First-principles data

1. low-density a-InGaZnO4 (ρ = 5.24 g/cm³), Ga atom (bonded to 4 O; 3.06 Å from the defect) at interstitial H (charge -1; as H on metal; nearest metals In at 1.9 Å, In at 2.1 Å, Ga at 3.1 Å, Ga at 3.1 Å and Zn at 3.4 Å): LAK on r2SCAN geometries (remark: such values missed their lab check; a learned potential made the glass; usually not the lowest form at this charge) ⁷¹Ga NMR quadrupolar coupling parameter C_Q 9.1 MHz
2. Al(C2H5)2F on the mixed aluminum/nickel-terminated NiAl (110) surface: optB88-vdW//rev-vdW-DF2 (remark: the same calculation in rev-vdW-DF2 missed its lab check) adsorption energy (negative values indicate binding) -1.58 eV, formation energy relative to Al(s), CH4(g), HF(g) and H2(g) -0.32 eV
3. cubic GaAs, V_Ga-V_As pair, charge -1, spin 1/2, about Cs symmetry, nucleus: As with 4 Ga at 2.45 to 2.46 Å, 6.21 Å from the atom with the most spin, mean of 2 alike: DD-PBE0 on HSE06 geometries (remark: this charge is never the stable one; the isotropic part lacks core polarization) ⁷⁵As isotropic hyperfine coupling constant a_iso 28.4 MHz, axial hyperfine interaction parameter b for ⁷⁵As (where A∥ = a + 2b) 4.66 MHz
4. the gas-phase reaction RhCl → Rh + Cl: a collision-limit estimate on r2SCAN-D4//PBE0-D3(BJ) (remark: not checked against measurements; spin-orbit coupling is treated only roughly; a ground state's spin is unsure) upper bound on log10(k∞/s⁻¹) at 200 °C -28.0, upper bound on log10(k∞/s⁻¹) at 300 °C -20.6, upper bound on log10(k∞/s⁻¹) at 400 °C -15.3
5. OH-terminated amorphous SiO2 (4.1 OH nm⁻²), reaction O-H* + SiPh(OMe)3 → O-SiPh(OMe)2* + MeOH (SiPh(OMe)3 = trimethoxy(phenyl)silane), supercell area 1.45 nm², p_gas = 10 Pa: transition-state theory on r2SCAN+rVV10 (remark: this method missed its lab check on sticking probabilities; one patch of a glass that a learned potential made; the slab has a lower form) common logarithm of the net per-site reaction rate in s⁻¹ at 150 °C, competition from other reactions ignored -4.6, common logarithm of the net per-site reaction rate in s⁻¹ at 250 °C, competition from other reactions ignored -4.3, common logarithm of the net per-site reaction rate in s⁻¹ at 350 °C, competition from other reactions ignored -4.5, common logarithm of the net per-site reaction rate in s⁻¹ at 450 °C, competition from other reactions ignored -4.6
6. Co (space group #194), Cr replacing Co at the 1/3⟨11-20⟩(0001) edge dislocation, slip vector 1/3⟨11-20⟩, slip plane (0001), line sense along ⟨1-100⟩, linear defect density 1 per 8.7 Å: RPBE bulk value of the shortest Cr bond length 2.51 angstrom, Löwdin charge of Cr in the bulk 0.24 e, Hirshfeld magnetic moment of Cr in the bulk 2.33 μ_B
7. free-standing (011) slab of polar orthorhombic (Pca21) HfO2 with 8 cation layers, polar axis along c, each face with 3 extra O in peroxide form per 37 Å² surface cell: r2SCAN+rVV10 (remark: not checked against measurements) d_7,8 (cation layers numbered from the P+ surface) 1.634 angstrom
8. amorphous In-Ga oxide (In:Ga = 1:2), Ga atom (bonded to 4 O at 1.82 to 1.92 Å) (the lower in coupling of 2 such), defect-free, quenched sample 2: LAK on r2SCAN geometries (remark: such values missed their lab check; a learned potential made the glass) ⁷¹Ga NMR quadrupolar coupling parameter C_Q -12.5 MHz
9. H2 on β-Si3N4(0001) with surface coverages of 6.0 OH/nm² and 6.0 NH/nm², molecular adsorption, coverage 0.67 nm⁻²: r2SCAN+rVV10 (remark: the surface is metastable, as it has a lower form) shortest nonbonded H···O distance between adsorbate H and surface O 2.65 angstrom, largest Δr(H–H) upon adsorption 0.003 angstrom
10. the reaction Ni(PF3)4(g) + Si2H6(g) → NiSi2(s) + 4 PF3(g) + 3 H2(g): CCSD(T) with measured sublimation enthalpies and rev-vdW-DF2's formation energy of the solid ΔH_rxn(298 K) 0.09 eV
11. PtSi (space group #62), freestanding 0.72 nm (010) film, 4 ML thick: PBEsol on rescaled r2SCAN geometries (remark: not checked against measurements) energy ΔE above the bulk crystalline phase (T = 0 K) 0.441 eV atom⁻¹, surface excess energy based on nominal area at 0 K 1.71 J m⁻²
12. CH3C* on Co/Si-terminated CoSi2(110), periodic surface cell of 1.21 square nanometres: rev-vdW-DF2 φ (coverage 6.6 nm⁻²) 3.86 eV, mean Bader charge per adsorbate at 6.6 per nm² -1.55 e
13. alpha-GaN, Sr_Ga, charge state -1, free-carrier scattering neglected, defect concentration 1 × 10²⁰ cm⁻³: r2SCAN + T-matrix and Boltzmann transport (remark: this method missed its lab check on dopants that give free carriers; the defect's scattering is probably a little low) average phonon-defect scattering rate at 1 THz 0.32 ns⁻¹, average phonon-defect scattering rate at 1.5 THz 2.1 ns⁻¹, average phonon-defect scattering rate at 2 THz 13 ns⁻¹, average phonon-defect scattering rate at 3 THz 240 ns⁻¹, average phonon-defect scattering rate at 4 THz 68 ns⁻¹, average phonon-defect scattering rate at 6 THz 43 ns⁻¹
14. vapor-phase elimination of atomic Cl from SiH2ClI to give SiH2I: r2SCAN-D4//ωB97X-D3(BJ) (remark: not checked against measurements) D_0 4.46 eV
15. clean Si(001)-2×1 with a single Ge atom immediately beneath the site, reaction SiH2Cl2(g) → SiHCl2* + H* (dissociative adsorption) at the two atoms of one dimer (bare Si and bare Si), 2.36 nm² simulation cell: transition-state theory on rev-vdW-DF2//r2SCAN+rVV10 (remark: r2SCAN+rVV10 missed its lab check on barriers) log k (base 10, s⁻¹) referenced to the adsorbed state, T = 800 °C 10.5, log k (base 10, s⁻¹) referenced to the adsorbed state, T = 1000 °C 10.7
16. NHNH* on Ru(0001): detailed balance with unit sticking on RPBE//rev-vdW-DF2 (remark: the same calculation in rev-vdW-DF2 missed its lab check on binding energies) log₁₀ of the desorption rate coefficient in s⁻¹ at 200 °C 0.7, log₁₀ of the desorption rate coefficient in s⁻¹ at 300 °C 3.6, log₁₀ of the desorption rate coefficient in s⁻¹ at 400 °C 5.6
17. ScOs3B4 (space group #63), at the r2SCAN equilibrium geometry, lattice constants ordered a < c < b: HSE06 + Boltzmann transport with a constant mean free path (remark: the same calculation in r2SCAN missed its lab check; the mean Hall coefficient's sign depends on the scattering that is assumed; so anisotropic that a polycrystal's value can lie far from the mean; numerically unsure, as it hardly conducts in one direction) 295 K ordinary Hall coeff. (low field, B along a, − for electrons, + for holes) 9.04 ×10⁻¹⁰ m³/C, ordinary RH (B ∥ b, B → 0, 295 K) -3.69 ×10⁻¹⁰ m³/C, ordinary Hall coefficient R0 in the low-field limit (T = 295 K, H ∥ c, negative for electrons) -0.527 ×10⁻¹⁰ m³/C, orientation-averaged normal Hall coefficient at 295 K (low field, negative for n-type conduction) 1.61 ×10⁻¹⁰ m³/C
18. Ti(C2H4)F3 adsorbate on γ-phase TiAl(110) with Al termination: rev-vdW-DF2 sum of net atomic Bader charges over the adsorbate -2.62 e, Δφ on adsorption at 1.37 nm² per adsorbate 0.08 eV, highest harmonic wavenumber of the adsorbate 2983 cm-1
19. Si (space group #227), pure shear stress on the (111) plane in the [1-10] direction: GGA-PBEsol true stress in shear at 1.4% strain 0.75 GPa, true stress in shear at 3.5% strain 1.86 GPa, true stress in shear at 7% strain 3.59 GPa, true stress in shear at 10.5% strain 5.03 GPa, true stress in shear at 14% strain 6.08 GPa, true stress in shear at 17.5% strain 6.93 GPa
20. step c-[CH2CH2CH2CH2CH2CH2](ad) → c-[CH2CH2CH2CH2CH2CH](ad) + H(ad) on the Si-terminated (112) facet of tetragonal-phase MoSi2: rev-vdW-DF2 dTS(C-H), breaking bond 1.48 angstrom, transition-state imaginary-mode wavenumber with immobile slab atoms, sign dropped 1224 cm-1, net charge on the adsorbate at the saddle point (Bader partitioning) -0.38 e, ZPE correction to the forward barrier -0.16 eV
21. Al substituting for Sc at the metastable form of the coincidence interface of Al3Sc(111) with N-terminated wurtzite AlN(000-1), preferred site, one antisite defect in every 1.16 nm², 4:13 surface cells coincident, 13.9° twist, AlN lattice strained by 3.2% and 3.2%: r2SCAN meta-GGA (remark: an idealized interface, with no sites tried inside the AlN; the clean interface may be only metastable) nearest-neighbour Al-N distance of the antisite atom 1.96 angstrom, d_min(Al-Al) from the antisite atom 2.61 angstrom, Bader charge of the Al antisite 0.15 e, V_Voronoi of the Al antisite atom 19.2 Å3
22. the reaction SiCl3OCH(CH3)2* → SiCl2OCH(CH3)2* + Cl* on Si-terminated C49-TiSi2(021) (axes a < c < b): rev-vdW-DF2 (remark: not checked against measurements) ΔrE for separately adsorbed species -1.17 eV
23. [Co(C3H4N2)(H2O)5]2+ in water, octahedral, quartet, ligand bound by 1 ring N, protonated at ring N; ligand, in any protonation state: pyrazole: ωB97M-V/SMD//B3LYP-D4 with 12 explicit outer waters net IAO charge on the outer-sphere waters 0.54 e
24. 3-layer WS2 with AbA BcB AbA stacking, anions in capital letters, lowest plane first, field D/ε0 applied along the stacking axis, positive bottom to top, atoms not allowed to move, steps give the vacuum over the slab relative to that under it, omitting the drop the field alone would produce: rev-vdW-DF2 (remark: not checked against measurements) potential step at an applied field of 2 V/nm 3118.5 mV